Simulation summary

At the LDA (VWN) level, a sheet of ZrTi3Te8 (space group R-3m) (3 layers) (remark: doubtful) shows a near-Fermi-level density of states (DOS, window half-width ≈ 0.2 eV) of 0.388 states/eV per atom.
According to vdW-DF2, a (11-20) film of SrCu3 (about 10 Å thick) (remark: doubtful) has a near-Fermi-level density of states (DOS, window half-width ≈ 0.2 eV) of 0.509 states/eV per atom.